Calculated properties

## tetragonal BaHAt (1 0 0) in P4/nmm, 9.4 Å film
HSEsol results
calculated smallest direct gap: 3.687 eV

## tetragonal Rb₂TiCl₄Br₂ (1 0 0) in I4/mmm, 10.7 Å film
LDA results
calculated smallest direct gap: 1.810 eV